Computed values

Within SevenNet-l3i5 (machine-learned potential), TiMoN2 (P3m1, #156) is found to have a shear modulus (Hill average) of 39.25 GPa, a Young's modulus (Hill average) of 111.5 GPa, an elastic constant C11 of 269.2 GPa, an elastic constant C12 of 176.7 GPa, an elastic constant C13 of 225.2 GPa and an elastic constant C33 of 436.2 GPa. InGaSb2 (P3m1, #156) (ε_[1-100] = -3%, uniaxial) was studied in PET-OMAD-S (machine-learned potential) (remark: without LO-TO splitting), where its highest zone-center phonon equals 204 cm⁻¹.